[DFT (r2SCAN)] BaCa6O(PO4)4 (space group R-3m), (11-20) surface, ending in 2 Ca over 4 O: outer atoms move out from slab middle (Ca) = -0.34 Å
[DFT (r2SCAN)] cristobalite-type GeO2 (100) surface (space group #92), outermost layer GeO, subsurface O: outer atoms move out from slab middle (Ge) = -1.03 Å, outer atoms move out from slab middle (O) = -1.55 Å
[DFT (r2SCAN)] LaYS3 (10-1) surface (space group #11), outermost layer S (out of LaS), subsurface S, Y, La (out of LaS) and S: outer atoms move out from slab middle (S) = 0.09 Å
[DFT (r2SCAN)] Sc3RhC4 (space group C2/m), (110) surface, ending in C over Sc, C and Sc: outer atoms move out from slab middle (C) = -0.35 Å